Computed values

rev-vdW-DF2 predicts that an ordered monolayer of the carboxylic acid C11H5F17O2 (R-COOH → RCOO* + ½ H2, R = 1H,1H,2H,2H-perfluorodecyl) on uncoated θ-TaN(0001) whose outermost layer is Ta (2.69 × 10¹⁴ molecules/cm², 1 per cell) (remark: this kind of calculation missed its lab check; a carboxylate has bent over, and binds through its carbon too) has a monolayer thickness (top atom of the uncoated surface to top atom of the molecules, excluding H) of 11.6 angstrom. harmonic transition-state theory on RPBE//rev-vdW-DF2 predicts that bromine loss from adsorbed SiHBr2 (SiHBr2* → SiHBr* + Br*) on the Mo/Si-terminated (110) slab of tetragonal MoSi2 (remark: the saddle has no imaginary mode on a rigid slab; the saddle is mainly another motion than the bond's breaking) has a log10 k_fwd (s⁻¹) at 200 °C of 10.2, a log10 k_fwd (s⁻¹) at 300 °C of 10.6, a log10 k_fwd (s⁻¹) at 400 °C of 11.0 and a log10 of the reverse reaction rate per site in s⁻¹ at unit coverages and 300 °C of 7.3. DD-r2SCAN gives Hf on In's site next to W on In's site in InGaZnO4 [P2/m] (with its cations ordered, on the In site with 6 O neighbours at a mean 2.19 Å and the In site with 6 O neighbours at a mean 2.19 Å, net spin 1 μB at charge +3 and 2 μB at charge +2, in a metastable form at charge +2) (remark: the pair isn't bound at some charges) a (+3/+2) thermodynamic transition level above the valence band edge of 2.96 eV and a (+3/+2) thermodynamic transition level below the conduction band edge of 1.12 eV. ωB97M-V//r2SCAN+rVV10 with a CCSD(T) cluster correction predicts that the etch step (*NH)3SiF + HF(g) + HF(g) → (*NH)2SiF2 + *NH2 + HF(g) (HF breaking the Si-N back bond, with a second HF as the proton's relay; NH in place of three of the site's O neighbours) on OH-covered SiO2 (101) surface (α-cristobalite model) with 4.9 (Si-O)3Si-OH groups per nm² (1.63 nm² supercell) (remark: not checked against measurements; a better way to the gas may need less) has a product desorption energy of 0.45 eV. r²SCAN gives vacancy-mediated lanthanum diffusion in cubic Au (gold) [Fm-3m] (substitutional on the Au site, paired with V_Au) (remark: this method missed its lab check on differences between solutes) an activation energy of diffusion with equilibrium vacancies of 0.41 eV and an activation energy of diffusion at a fixed vacancy concentration of -0.02 eV. PW6B95-D3(BJ)//ωB97X-D3(BJ) gives the gas-phase reaction of ZrF4 with HN(CH3)2 to form Zr(N(CH3)2)F3 by proton transfer and HF elimination (remark: the same calculation in ωB97M-V missed its lab check on activation energies; the saddle lies below the separated products) a ΔH‡ (298 K, singlet path, vs. separated reactants) of 75.1 kJ/mol. PBE0-D3(BJ)//ωB97X-D3(BJ) gives the gas-phase dissociative ionization e⁻ + CrO2(OiPr)2 → CrO2(OiPr) + OiPr⁺ (rearranged) + 2 e⁻ (remark: not checked against measurements; the double hybrid and the other functionals disagree) a thermochemical reaction threshold ΔE(0 K) of 8.64 eV. HSE gives a Si vacancy near the interface of Al2O3 on Si(001) (4.6 Å into the Si from interface 2, the lower (001) face of Si against Al2O3, at a site bonded to 4 Si, Fermi level at the VBM of Si, against Si) (remark: one site in one model; a nearby site is lower; a lower state of another sort isn't counted; not checked against measurements) an E^f (q = -1) of 4.47 eV. LC-ωPBE-D3(BJ)/SMD//B3LYP-D4 predicts that water-induced Si–H scission in the Si model cluster SiH(SiH3)(OH)-H under aqueous conditions (3 additional explicit water molecules, pure water, associative mechanism) (remark: this method missed its lab check; in ωB97M-V/SMD it lies below a neighboring minimum, so is no barrier from that side) has a first transition-state Gibbs energy referenced to infinitely separated reactants (silicon–oxygen bond formation and 2 hydrogen transfers, 25 °C) of 88.6 kJ/mol. r²SCAN gives a Fe_{Ga}-Li_{i} pair in GaN (gallium nitride) (charge 0, Cs symmetry, local vibrational mode: the 6th highest of 6, in a phonon gap) (remark: its lab check passed, but had no case like this) an isotope shift Δω of the harmonic mode frequency for the ⁶Li defect relative to the ⁷Li defect of 28.1 cm-1. DD-PBE0 on HSE06 geometries predicts that a Hf_{Y}-H_{i} pair in bixbyite yttrium oxide (charge +1, spin 1/2, on the Y site with 6 O at a mean 2.28 Å, about C1 symmetry, nucleus: Y with 6 O at 2.26 to 2.33 Å and 1 H at 2.41 Å, 2.41 Å from the atom with the most spin) (remark: this charge is never the stable one; the isotropic part lacks core polarization) has an isotropic part of the ⁸⁹Y hyperfine tensor of 9.00 MHz and a ⁸⁹Y uniaxial hyperfine constant (A∥ − a_iso)/2 of -0.18 MHz. r2SCAN+rVV10 predicts that a gain peak (mostly the symmetric C-H stretch of CH3 bonded to C) in the infrared difference spectrum (after less before, reacting groups only, field normal to the surface, 20 cm-1 line width) of the step ZnEt2 → ZnEt* + Et* on bare ruthenium (0001) substrate (1.0 nm² surface cell) (remark: such values missed their lab check in r2SCAN+rVV10; the product may have lower forms) has a band position (harmonic approximation) of 2988 cm-1.